Calculated properties

When a neutral missing scandium atom (next to 1 P and 4 S) in Sc₈P₃S₄ [C2/m, no. 12] (vs. pure elements, 30 atoms/cell) is calculated with GGA-PBEsol, the formation energy is 2.43 eV.